| crystal | symmetry | system | experiment | functional | calculated E_gap [eV] |
|---|---|---|---|---|---|
| Sr2TcO4 | #139 | - | - | r²SCAN | 0.0 |
| CsKWBr6 | #216 | - | - | GGA-PBEsol | 0.0 |
| HRhS2 | #31 | (010) plane strained biaxially by +0.8% | - | HLE16 | 0.4 |
| NbSi7C8 | #156 | - | - | GFN1-xTB (tight binding) | 0.0 |
| MgTiO3 | #148 | R-3 ordered phase, 62% dissimilar pairs | MgTiO3 (geikielite, R-3): band gap 3.7 eV | rSCAN | 3.5 |
| Cu2CdSnTe4 | #39 | - | - | HSE | 0.0 |
| Na2SnS2Te | #44 | - | - | PBEsol0 | 3.1 |
| C29H23OP | #9 | P = 2 GPa | - | r2SCAN+D3(BJ) | 3.7 |
| FeVAs2O8F2 | #2 | - | - | HSE | 2.5 |
| In3Al3P2As4 | P3m1 | - | - | r2SCANh | 1.5 |
| Pt3SeS3Te2 | #156 | - | - | r2SCAN+D3(BJ) | 0.0 |
| Na2Ge4O9 | #29 | - | - | GGA-PBEsol | 2.6 |
| BaAu2As2 | P21/m | - | - | GGA-PBEsol | 0.0 |
| FeNi5 | #12 | - | - | PBEsol+DMFT | 0.0 |
| Pb4CdS2Se3 | R3m | - | - | optB88-vdW | 0.5 |
| C12H8AgN5O3 | #5 | - | - | r2SCAN+D3(BJ)-ATM | 1.9 |